First-principles data

1. InSbS4 in P2/m, -1.5% uniaxial strain along [010]: r2SCAN0 computed lowest direct bandgap 2.482 eV
2. CaLaAsS in R3m: DFT-r2SCAN volume 26.9 A^3/atom
3. PbSi<sub>3</sub>CGe<sub>3</sub> in Pmm2: DFT-r2SCAN volume 20.3 A^3/atom
4. Ga3AlBSb5 in Imm2: DFT-PBEsol G<sub>VRH</sub> 32.59 GPa, VRH-averaged elastic modulus E 82.47 GPa, Poisson's ratio (Hill) 0.265, empirical Vickers hardness estimate 4.920 GPa, longitudinal acoustic velocity (polycrystalline average) 4.354 km/s, polycrystalline shear wave velocity 2.461 km/s
5. SrHfO3 in Cmcm: r2SCAN+D3(BJ)-ATM softest optical mode frequency at q = 0 (negative if unstable) 58.53 cm-1, mean electronic dielectric constant ε<sub>∞</sub> 4.045, isotropically averaged refractive index n(λ → ∞) 2.011
6. ZrSbSe in Immm: MS-PBEl formation energy -0.95 eV per atom
7. MgZnSSe in R3m, biaxial ε<sub>∥</sub> = -1.5%, (10-10) plane: DFT-r2SCAN volume 22.4 A^3/atom
8. Be<sub>4</sub>SO<sub>3</sub> in Amm2, biaxial ε<sub>∥</sub> = +1%, (001) plane: DFT-HSE06 computed bandgap 4.26 eV